Calculated properties

r²SCAN predicts that Ta3Nb2Au (space group Cmmm) has a density of states within about 0.4 eV of the Fermi energy of 0.821 states/eV per atom and an energy relative to the composition-weighted average of Nb5Au and Ta5Au in their Cmmm forms of -13.47 meV per atom.

r²SCAN gives Sn_Al (next to 7 Ag and 5 Al) in Ag5Al7 (space group Cmmm) (14.3% Sn) a density of states within about 0.4 eV of the Fermi energy of 0.279 states/eV per atom.

HSE gives Bi_Sb in PtSbSe (space group P213) (1 in 16) a density of states within about 0.4 eV of the Fermi energy of 0.343 states/eV per atom.

WC predicts that Bi3Te4 (space group Cmmm) has a density of states within about 0.4 eV of the Fermi energy of 0.398 states/eV per atom.

GGA-PBEsol gives Mn_Cu (next to 4 Ag and 8 Al) in AgCu3Al12 (space group Fmmm) (1 in 6) a density of states within about 0.4 eV of the Fermi energy of 0.358 states/eV per atom, a DOS spin polarization near E_F of -10.65 %, a total spin moment per cell of 2.486 μB and a maximum atom-resolved spin moment of 2.462 μB.

r2SCAN+SOC predicts that neutral C_i in Ti8Sn (space group I4/mmm) (27-atom cell) has a density of states within about 0.4 eV of the Fermi energy of 1.102 states/eV per atom.

GGA-PBEsol gives neutral Pt_Ni (next to 4 Fe, 3 Mn, 4 Ni and 1 Pt) in MnFe2Pt2Ni5 (space group C2/m) (30-atom cell) a density of states within about 0.4 eV of the Fermi energy of 1.003 states/eV per atom, a DOS spin polarization near E_F of -24.45 %, a total spin moment per cell of 38.01 μB and a maximum atom-resolved spin moment of 3.189 μB.

SCAN gives Pd_Ir in MgIrCuAl (space group F-43m) (1 in 8) (remark: doubtful) a density of states within about 0.4 eV of the Fermi energy of 0.355 states/eV per atom.

HSE12s gives Mo_Mn in Mn2Ni5Si (space group Pbam) (1 in 8) a density of states within about 0.4 eV of the Fermi energy of 0.149 states/eV per atom, a DOS spin polarization near E_F of 65.02 %, a total spin moment per cell of 47.22 μB and a maximum atom-resolved spin moment of 4.110 μB.

optPBE-vdW gives Y2VIrRh2 (space group C2/m) a density of states within about 0.4 eV of the Fermi energy of 0.644 states/eV per atom and an energy relative to the composition-weighted average of Y2VIr3 and Y2VRh3 in their R-3m forms of -5.355 meV per atom.

r2SCAN+SOC predicts that Ta_Zr (site 1 of 2) in Zr4SnS8 (space group R-3m) (1 in 8) has a density of states within about 0.4 eV of the Fermi energy of 0.407 states/eV per atom.

HSE predicts that Ga_Sn in Rh3BSn (space group I4/mcm) (1 in 6) has a density of states within about 0.4 eV of the Fermi energy of 0.347 states/eV per atom.

GGA-PBEsol predicts that Cr_Si in gupeiite (triiron silicide) (1 in 8) (remark: doubtful) has a density of states within about 0.4 eV of the Fermi energy of 0.927 states/eV per atom, a DOS spin polarization near E_F of 19.41 %, a total spin moment per cell of 36.84 μB and a maximum atom-resolved spin moment of 2.528 μB.

r2SCAN+D3(BJ) gives Ca2Pt3AgGe4 (space group P-4m2) a density of states within about 0.4 eV of the Fermi energy of 0.410 states/eV per atom.

r2SCAN-L predicts that TiAlCl6 (space group R-3) has a density of states within about 0.4 eV of the Fermi energy of 0.356 states/eV per atom, a DOS spin polarization near E_F of 99.86 % and a maximum atom-resolved spin moment of 0.882 μB.

HISS predicts that a neutral Ca-on-Zn antisite in Ca2Ni2Zn (space group Immm) (40-atom cell) has a density of states within about 0.4 eV of the Fermi energy of 0.341 states/eV per atom.

mBEEF predicts that MoRuCoSi3 (space group R3m) has a density of states within about 0.4 eV of the Fermi energy of 0.340 states/eV per atom.

GGA-PBEsol gives Sn_Sb in CoZnSb (space group F-43m) (1 in 8) a density of states within about 0.4 eV of the Fermi energy of 0.732 states/eV per atom.

GGA-PBEsol predicts that Se_Te (site 2 of 2) in Y6As2PTe3 (space group P-1) (1 in 9) has a density of states within about 0.4 eV of the Fermi energy of 0.338 states/eV per atom.

HSE12 gives neutral V_Ti (next to 6 Ti and 8 W) in TiW (space group Pmmn) (32-atom cell) a density of states within about 0.4 eV of the Fermi energy of 0.735 states/eV per atom.

r2SCAN+rVV10 gives Co3NiSi8 (space group P4/mmm) a density of states within about 0.4 eV of the Fermi energy of 0.260 states/eV per atom.

LDA gives Ti3AlC (space group R-3m) a density of states within about 0.4 eV of the Fermi energy of 0.701 states/eV per atom.

rev-vdW-DF2 gives Ta4W3Mo (space group Pmmm) a density of states within about 0.4 eV of the Fermi energy of 0.785 states/eV per atom.

r²SCAN gives Sn_Ga in LaPd4Ga (space group Cmmm) (12.5% Sn) a density of states within about 0.4 eV of the Fermi energy of 0.361 states/eV per atom.

AM05 gives neutral Ga_Si in Ta5Ga2Si (space group Fmmm) (32-atom cell) a density of states within about 0.4 eV of the Fermi energy of 0.448 states/eV per atom.

GGA-PBEsol gives NiCu (space group Pmma) a density of states within about 0.4 eV of the Fermi energy of 1.506 states/eV per atom.

r²SCAN gives W substituting for Nb in δ′-NbN (space group P63/mmc) (1 in 18) a density of states within about 0.4 eV of the Fermi energy of 0.155 states/eV per atom.

r2SCAN+SOC gives PtAs (space group P-3m1) a density of states within about 0.4 eV of the Fermi energy of 0.387 states/eV per atom.

HSE12s predicts that Pb_Al (site 1 of 3) in WAl5 (space group P6322) (1 in 40) has a density of states within about 0.4 eV of the Fermi energy of 0.169 states/eV per atom.

GGA-PBEsol gives neutral V_La (next to 6 Al, 2 Au and 3 La) in La3AuAl3 (space group C2/m) (42-atom cell) a density of states within about 0.4 eV of the Fermi energy of 0.716 states/eV per atom.

HSE gives ordered Hf0.25Zr0.75C (space group R-3m) a density of states within about 0.4 eV of the Fermi energy of 0.108 states/eV per atom.

LDA gives neutral V_Y in YNiGa (space group Pnma) (24-atom cell) a density of states within about 0.4 eV of the Fermi energy of 0.692 states/eV per atom.